Computed values

| formula | symmetry | functional | result |
|---|---|---|---|
| CaNiCu4 | P-6m2 | r²SCAN | energy width of the hyperbolic regime 0.00 eV; chroma 1; lightness in CIE L*a*b* colour space 80; redness (a*) 1; CIELAB b* -1; minimum plasma energy over polarizations 4.78 eV |
| Na2Mg(PO4)F | Pbcn | HSE | calculated energy gap 6.78 eV |
| Lu5YCu4 | Cm | r²SCAN | net spin moment 0.14 μ_B/atom |
| CsNb3O8 | Cmcm | r2SCAN+rVV10 | net spin moment 0.00 μ_B/atom |